First-principles data

1. BaAg3Sb2 (space group C2/m): r2SCAN+rVV10 free-carrier plasma frequency 2.46 eV, rms electron group velocity at EF 5.16 ×10⁵ m/s, product of resistivity and mean free path 46.6 ×10⁻¹⁶ Ω m², minimum unscreened plasma frequency 1.19 eV, maximum plasma frequency 3.09 eV, ρ × λ (best axis) 30.0 ×10⁻¹⁶ Ω m²
2. GaPt2SrSi (space group P4/nmm, #129): r²SCAN free-carrier plasma frequency 4.23 eV, rms electron group velocity at EF 4.78 ×10⁵ m/s, product of resistivity and mean free path 14.9 ×10⁻¹⁶ Ω m², minimum unscreened plasma frequency 3.11 eV, maximum plasma frequency 4.69 eV, ρ × λ (best axis) 11.8 ×10⁻¹⁶ Ω m²
3. NiTbGe2 (space group Cmcm, #63): r²SCAN average imaginary part of the interband relative permittivity (800–2500 nm) 27
4. NbKS4 (space group C2/c, #15): r2SCAN+rVV10 shear modulus μ 10.4 GPa, modulus of elasticity 25.5 GPa, Poisson ratio (ν) 0.23, density ρ 2.76 g cm⁻³, bulk modulus of elasticity 11.6 GPa, AU 4.5
5. InZnRh2Sr2 (space group Ibam, #72): r²SCAN ρλ along the worst axis 55.6 ×10⁻¹⁶ Ω m²
6. Ca3C3Br2 (space group Cmcm): r²SCAN mean net atomic charge of Ca from Bader analysis 1.50 e, mean net atomic charge of C from Bader analysis -0.96 e, mean net atomic charge of Br from Bader analysis -0.82 e
7. SrPtIn (space group P21/m): r²SCAN ρλ along the worst axis 36.6 ×10⁻¹⁶ Ω m²
8. TaV2Mn3 (space group P4/mmm): r²SCAN volume-normalized absorption cross section of a small nanosphere in water (400–700 nm) 11 μm²/μm³, volume-normalized absorption cross section of a small nanosphere in water (700–1350 nm) 3.7 μm²/μm³
9. RhZnGa2 (space group Cmcm): r²SCAN ρλ along the worst axis 17.8 ×10⁻¹⁶ Ω m²
10. Mg3HgTe4 (space group P-43m): r2SCAN+rVV10 bulk modulus 40 GPa
11. C2H4BrN3 (space group P21/c, #14): r2SCAN+rVV10 per-atom electron population of the occupied Br(4p) states 5.7, occupied Br 4p band center relative to the valence band maximum -0.30 eV
12. Y2RhIn3 (space group Pmm2): r²SCAN spectral extent of optical hyperbolicity 0.00 eV, average imaginary part of the interband relative permittivity (800–2500 nm) 32
13. Ti2V2Mo5 (space group P1): r²SCAN volume per atom 15 Å³ per atom
14. TiNiO3 (space group P1, #1): r2SCAN+U shifted to the HSE06 gap refractive index at 589 nm in a direction 38° from the b axis 2.28, refractive index at 589 nm at 38° to the c axis 2.38, refractive index n at 36° from [100] (λ = 589 nm) 2.38
15. Sn3IrCo2Sc3 (space group P-62m, #189): r²SCAN Sc 3d contribution to N(EF) in states per eV per Sc atom 0.46, Co 3d contribution to N(EF) in states per eV per Co atom 0.50, Ir 5d contribution to N(EF) in states per eV per Ir atom 0.26, Sn 5s contribution to N(EF) in states per eV per Sn atom 0.010, Sn 5p contribution to N(EF) in states per eV per Sn atom 0.26
16. C12H23N2P (space group Cmc21, #36): r2SCAN+rVV10 shifted to the HSE06 gap refractive index for 589 nm light polarised parallel to the a-axis 1.62, refractive index n along [010] at λ = 589 nm 1.83, real part of the refractive index for E ∥ c at 589 nm 1.68